Computed values

## fluorinated m-HfO2(-111) with 18.3 F/nm², top Hf atom (originally bonded to already come out onto the surface, 6.3 Å from its site, and has 6 F) carrying 3 CH3COO (the surface has 3 F fewer), surface: rebuilt, cell area: 1.31 nm²
r2SCAN+rVV10 results
remark: includes a rearrangement of the surface; the surface has many rebuilt forms, and lower ones may exist; the surface is metastable, as it has a lower form
atomic charge of Hf from Bader analysis: 2.85 e
total net charge on the ligands (Bader): -1.91 e
outward displacement of the Hf atom: -0.04 Å
d_min(Hf–surface): 2.05 Å
remaining surface coordination of the Hf atom, ligands excluded: 2

## HfF4(100), top Hf atom (originally bonded to 6 F) carrying 3 acac (the surface has 3 F fewer), 1.52 nm² cell
r2SCAN+rVV10 results
remark: a state may be metastable
atomic charge of Hf from Bader analysis: 2.90 e
total net charge on the ligands (Bader): -1.78 e
outward displacement of the Hf atom: 0.37 Å
d_min(Hf–surface): 2.10 Å
remaining surface coordination of the Hf atom, ligands excluded: 4